Calculated properties

Within PET-MAD-S 1.6 (machine-learned potential), TiHfC (space group R3m, No. 160) is found to have a volume of 14.7 Å³ per atom.

GeTiO<sub>3</sub> (space group Pm-3m, No. 221) was studied in vdW-DF-cx, where its volume equals 11.4 Å³ per atom.

CoNiS<sub>2</sub> (space group P-3m1, No. 164) was studied in MACE-MPA-0 (machine-learned potential), where its volume equals 13.1 Å³ per atom.

Within GGA-PBEsol, TaNbCo4 (space group P-6m2) is found to have a volume of 12.2 Å³ per atom.